{"compound": "Ba15SrMn8I48", "space_group": "P1, no. 1", "method": "r2SCAN+U+rVV10", "density [g/cm³]": 5.04, "ΔE vs. competing phases [meV per atom]": 4}
{"compound": "gupeiite (Fe3Si)", "method": "DFT (r2SCAN)", "B0 [GPa]": 175}